Calculated properties

Within LAK on r2SCAN geometries, an O atom (bonded to 2 In and 1 Zn; 3.48 Å from the defect) at interstitial H (charge -1; as a hydroxyl; nearest metals Zn at 2.4 Å, In at 2.5 Å, In at 2.5 Å, In at 2.6 Å and Ga at 2.9 Å) in underdense amorphous InGaZnO₄ of density 5.53 g/cm³ (remark: such values missed their lab check; a learned potential made the glass; it may ionize in a larger cell; metals trap two of the electrons, and in HSE06 such forms are almost never as stable as charge +1) is found to have a ¹⁷O QCC (C_Q) of 4.72 MHz.